Simulation summary

Calculations on Nb2Pt3Co3 (P-4m2) with MACE-MPA-0 (machine-learned potential) yield a bulk modulus B0 of 257 GPa.
Calculations on Au with DFT-PBE yield a bulk modulus B0 of 140 GPa. In the lab, it shows a bulk modulus of 171 GPa (fcc, 298 K, from elastic constants).
With vdW-DF-C09, we obtain for LuCuSn (P6_3mc) ((10-10) in-plane biaxial strain of +1.6%) a volume of 20.3 Å3/atom.
Calculations on Ga5AlAs6 (P3m1) with PET-MAD-S 1.6 (machine-learned potential) yield a volume of 22.8 Å3/atom.
With DFT-PBEsol, we obtain for CoNiSi4 (R-3m) (-2.4% axial strain in the [0001] direction) a calculated Eg of 0.00 eV.
With DFT-PBEsol, we obtain for BNO4 (I-4) an E_form of -0.89 eV/atom.
With GLLB-SC, we obtain for Ge4SSe3 (Pm) ((001) in-plane biaxial strain of +1%) (remark: doubtful) an orientationally averaged effective hole mass (harmonic average) of 0.534 m0.
Calculations on Pt2Re2SeTe7 (P3m1) with r2SCAN+rVV10 yield a density of 9.486 g/cc, an average nearest-neighbor distance of 2.673 angstrom, a unit-cell parameter a of 3.689 angstrom, a unit-cell edge length c of 25.77 angstrom and an average of the 6 shortest interatomic distances from the Pt site of 2.698 angstrom.
With DFT-PBEsol, we obtain for InGaNSb (P3m1) ((0001) in-plane biaxial strain of -0.5%) a volume of 21.3 Å3/atom.
With LDA (VWN), we obtain for TiMoN2 (P-3m1) a N(E) within ~0.2 eV of EF of 0.288 states/eV per atom and a mean Fermi speed of 3.485 10⁵ m/s.
Calculations on Mg3Ir (P63/mmc) (+4.5% biaxial strain in the (0001) plane) with DFT-PBEsol yield a relative change in the (0001) interplanar spacing of -1.657 %.
With DFT-PBE, we obtain for MgRuO3 (C2/c) a N(E) within ~0.4 eV of EF of 0.436 states/eV per atom, a spin polarization near the Fermi level of -55.71 %, a maximum spin magnetic moment on a single atom of 1.684 μB and a ΔE relative to R-3 of 59.71 meV per atom.
With revPBE, we obtain for MgAuP (Pnma) a N(E) within ~0.4 eV of EF of 0.148 states/eV per atom.
Calculations on 6H-ZnS (starting from P63mc structure 2) with PBE0@PBE yield a calculated minimum vertical band gap of 3.930 eV. Measurements on it find a band gap of 3.84 eV (6H).
Calculations on half-Heusler ZrNiSn with DFT (LDA) yield a frequency of the lowest Γ-point optical mode (negative values denote imaginary frequencies) of 204.2 cm⁻¹.
With PET-OMAD-S (machine-learned potential), we obtain for SnSi5Ge6 (Pm) a bulk modulus B0 of 70 GPa.